DFT (PBEsol) predicts that tetragonal Y2ScAs2 (#127) has a density of electronic states g(E) within roughly 0.4 eV on either side of the Fermi level of 0.744 states/eV per atom.
HSEsol predicts that an isolated sheet of hexagonal germanium diiodide (GeI2) (#186) (4-layer-thick film) has an ionisation energy of 6.23 eV.